polar o-phase (Pca21) ZrO2 (001) film with 3 layers of metal ions and vacuum on both sides, polar direction c, 27 Å² surface cell with 1 H⁺ attached to the negative face and 1 OH⁻ to the positive face
functional: r2SCAN on r2SCAN+rVV10 geometries
remark: not checked against measurements
E_surf (mean of both faces, relative to the crystal and free H2O at 0 K): 1.22 J/m²
energy with respect to the bulk monoclinic (P21/c) phase and isolated H2O at 0 K: 727.4 meV per cation
energy of the uncleaved crystal above the bulk monoclinic phase (space group P21/c): 50.0 meV per cation

polar o-phase (Pca21) HfO2 (111) film with 3 layers of metal ions and vacuum on both sides, P along [001], double-sided H2O adsorption (4 per face) with 1 H⁺ removed at P+ and re-adsorbed at P−, all per 45 Å² cell
functional: r2SCAN+rVV10
remark: not checked against measurements
E_surf (mean of both faces, relative to the crystal and free H2O at 0 K): -0.31 J/m²
energy with respect to the bulk monoclinic (P21/c) phase and isolated H2O at 0 K: -98.1 meV per cation
energy of the uncleaved crystal above the bulk monoclinic phase (space group P21/c): 44.8 meV per cation
H2O adsorption energy per cell relative to the bare film (negative = favorable): -11.131 eV

unsupported (112) nanosheet comprising 8 cationic layers of t-Hf0.5Zr0.5O2 (P42/nmc), hkl relative to a 3.6 Å × 3.6 Å × 5.2 Å cell, alternating Hf and Zr cation planes, each surface covered with 2 H2O per 37 Å² cell
functional: r2SCAN on r2SCAN+rVV10 geometries
remark: the same calculation in r2SCAN+rVV10 missed its lab check; it may have no barrier to the lower form; only metastable
E_surf (mean of both faces, relative to the crystal and free H2O at 0 K): 0.20 J/m²

substrate-free alpha-Al2O3 film (R-3c corundum) with (10-10) orientation and 12 layers of cations, indexing cell 4.8 Å × 4.8 Å × 13.0 Å, H2O uptake of 9 per 62 Å² per side
functional: r2SCAN+rVV10
remark: this method missed its lab check
E_surf (mean of both faces, relative to the crystal and free H2O at 0 K): -0.86 J/m²
reaction energy per H2O taken up by the bare film (negative if exothermic): -1.502 eV